DFT results

When unstrained InSb (zincblende, F-43m) is measured, the band gap is 0.17 eV (300 K). PW91 gives NaCl-type InSb (uniaxial ε_[111] = +1%, ε⊥ = 0) a calculated band gap of 0.00 eV.
PBE+D3(BJ) gives Cl2 P2 Pt1 Zr1 (Pm, No. 6) (remark: doubtful: the gap is so narrow that the bands may be crossed or inverted) a calculated band gap of 0.14 eV.
Measurements on Ba0.5Sr0.5TiO3 (alloy, Pm-3m) find an optical gap of 3.05 eV (film, spin-coated at 5500 rpm on Si(100), annealed 850 C, reflectance Tauc plot). GGA-PBEsol gives Ba1 O6 Sr1 Ti2 (R3m, No. 160) ((0001) in-plane biaxial strain of -0.75%) a calculated band gap of 2.02 eV.
GGA-PBEsol gives Li1 Mn1 Se1 Te1 (Cm, No. 8) (+1.5% uniaxial deformation along [100]) a calculated band gap of 0.00 eV.
LDA gives InGa3Te4 (P3m1) (-2% uniaxial strain along [1-100]) (remark: doubtful: the gap is so narrow that the bands may be crossed or inverted) a calculated band gap of 0.08 eV.
HSE06@PBE gives I2 K2 Na2 O1 (I4/mmm, No. 139) (at a pressure of 2 GPa) a calculated band gap of 3.10 eV.
GGA-PBE predicts that Co3 Cu4 Ni1 (P4/mmm, No. 123) has a calculated band gap of 0.00 eV.
LDA gives C2 Hf4 N3 Ta1 (R-3m, No. 166) ((0001) in-plane biaxial strain of +2.4%) a calculated band gap of 0.00 eV.
Experiment gives O4 Si1 Zr1 (amorphous) a band gap of 6.0 eV. r²SCAN0 gives O4 Si1 Zr1 (P2, No. 3) a calculated band gap of 7.42 eV.
HSEsol predicts that LaCuNCl (R3m) (at 1.5 GPa) has a calculated band gap of 3.22 eV.
optB86b-vdW gives a 2D sheet of Cr1 Nb1 Te4 a calculated band gap of 0.00 eV.
r²SCANh gives Ga1 In1 Sc2 Se6 (R3, No. 146) a calculated band gap of 1.20 eV.
HSE06@PBE gives Pb2 S5 Te1 (C2/c, No. 15) a calculated band gap of 0.89 eV.
rev-vdW-DF2 predicts that a 2D sheet of As1 Br1 W1 (biaxial in-plane strain ε = -1%) has a calculated band gap of 0.00 eV.
GGA-PBE predicts that Cs2 Cu1 Nb1 Se4 (Fddd, No. 70) (+3% uniaxial deformation along [001]) has a calculated band gap of 1.71 eV.
HSE predicts that As2 Cl2 Pb1 V1 (P2/m, No. 10) (at a pressure of 0.5 GPa) has a calculated band gap of 0.00 eV.
TASK gives Ge3 Si1 (P3m1, No. 156) ((0001) in-plane biaxial strain of -4.5%) a calculated band gap of 0.46 eV.
r²SCAN gives Gd1 La1 Pd4 (F-43m, No. 216) a calculated band gap of 0.00 eV.
r²SCAN predicts that H6 Na3 O7 Ta1 (R3, No. 146) has a calculated band gap of 4.90 eV.
WC gives L21 Ni2CuSn (uniaxial ε_[111] = +2.4%, ε⊥ = 0) a calculated band gap of 0.00 eV.
AM05 predicts that Ba3 O9 Ti2 Zr1 (P4mm, No. 99) (+2.4% uniaxial deformation along [100]) has a calculated band gap of 1.76 eV.
In experiments on SiC (6H, P63mc), the band gap is 3.05 eV (approximate). GFN1-xTB (tight binding) predicts that 14H-SiC has a calculated band gap of 2.19 eV.
HSE06@PBE predicts that Ca2 O6 Sn1 Zr1 (P4/mmm, No. 123) (lattice fixed to that of Sr2ZrSnO6) has a calculated band gap of 4.22 eV.
GGA-PBE gives Ge1 I3 Rb1 (Pm-3m, No. 221) (at a pressure of 2 GPa) a calculated band gap of 0.24 eV.
HSE06@PBE gives SnGeTe2 (R-3m) a calculated band gap of 0.36 eV.
vdW-DF2 predicts that Ca1 O6 Sr1 Ti2 (I-42m, No. 121) ([100], [001] shear strain component = +3%) has a calculated band gap of 2.35 eV.
RPBE predicts that Ge1 Ni2 Si1 (Pmc21, No. 26) ((100) in-plane biaxial strain of -0.5%) has a calculated band gap of 0.00 eV.
PBE+rVV10L gives N8 Si3 Zr3 (R3, No. 146) a calculated band gap of 2.47 eV.
GGA-PBEsol gives a 2D sheet of Ga1 Se1 (biaxial in-plane strain ε = -2%) a calculated band gap of 2.51 eV.
When unstrained Nb2 O5 (amorphous) is measured, the band gap is 3.4 eV. GGA-PBE predicts that Nb2 O5 (Pmm2, No. 25) ((001) in-plane biaxial strain of +4.5%, no out-of-plane cell relaxation) has a calculated band gap of 1.16 eV.
LDA gives Ga7 P4 Sb3 (Cm, No. 8) ((001) in-plane biaxial strain of +1.5%) a calculated band gap of 0.00 eV.
Measurements on La2Ti2O7 (monoclinic perovskite, P21) find a band gap of 3.8 eV. HSEsol gives orthorhombic La2Ti2O7 (Cmc21, No. 36) a calculated band gap of 4.35 eV.